{"compound": "Br-passivated Si(001)-(2×1)", "system": "neutral Ge atom on Si's site, 2.36 nm² slab cell", "method": "RPBE//r2SCAN+rVV10", "remark": "r2SCAN+rVV10 missed its lab check", "segregation energy from the ninth atomic layer to the sixth atomic layer (negative if favourable) [eV]": 0.00}